molybdenum(IV) telluride (space group P6̄m2, no. 187), missing Te atom (v_Te), site 2h at 1/3 2/3 0.06, in the growth that favours it most; r2SCAN+rVV10 with HSE06 band edges; formation energy (charge 0, Fermi level at VBM) 2.48 eV; formation energy (charge -1, Fermi level at VBM) 3.32 eV; formation energy (charge -2, Fermi level at VBM) 4.39 eV
MgZn2O3 (space group Imm2), Cr on Mg's site; r2SCAN with HSE06 band edges (remark: further charges may be stable); FWHM at 300 K of the luminescence from hole capture by a centre of charge +1 0.71 eV
ZnGa2SiAs4 (space group I-42m), Mg on Ga's site, in the growth that favours it most; r2SCAN with HSE06 band edges; ΔH_f (E_F = E_VBM + E_g/2) 0.22 eV
SrNi₂Rh₃(101̄1) surface (space group P6/mmm, no. 191), outermost layer a half-occupied layer of Rh, subsurface Ni; DFT-r2SCAN; WF 4.01 eV